Formula & Space group & Method & Magnetocrystalline anisotropy constant [MJ/m³] & Magnetic anisotropy energy (MAE) [meV per magnetic atom] \\
\hline
Cr$_{3}$CoNi$_{12}$ & P4/mmm & r²SCAN+SOC & 0.13 & 0.016 \\